First-principles data

Task: estimate the HSE06 result for Rb4BeAsP in Cm, #8.
Answer: calculated band gap 1.5 eV